Computed values

We ran r2SCAN meta-GGA on LaCu2 on GaN(0001) and found that its interfacial energy σ is 0.39 J m⁻².